First-principles data

Ga1 In1 O4 Zn1 in P2/m, No. 10, complex formed by a Li-on-Zn substitution and a vacancy on the O sublattice, Ga and Zn ordered in rows, charge 0, spin 1/2, on the O site with 3 In and 1 Zn at a mean 2.12 Å, about Cs symmetry, nucleus: In with 6 O at 2.14 to 2.21 Å, 5.79 Å from the atom with the most spin by DD-PBE0 on HSE06 geometries (remark: this charge is never the stable one) => ¹¹⁵In nuclear quadrupole coupling constant 151 MHz, Voronoi atomic spin population ρ 0.002 electrons
bixbyite In2O3 in Ia-3, No. 206, complex formed by a Ge-on-In substitution and a N-on-O substitution, charge +1, spin 1/2, on the In site with 6 O at a mean 2.18 Å, about C1 symmetry, nucleus: In with 5 O at 2.14 to 2.22 Å and 1 N at 2.21 Å, 2.21 Å from the atom with the most spin by PBEsol on HSE06 geometries (remark: this charge is never the stable one) => ¹¹⁵In nuclear quadrupole coupling constant 130 MHz, Voronoi atomic spin population ρ -0.005 electrons